First-principles data

formula & symmetry & method & relative energy vs. R-3 ordering [meV atom⁻¹] \\
\hline
trigonal ZnSnCl$_6$ & P-3 & PBEsol & -2.157 \\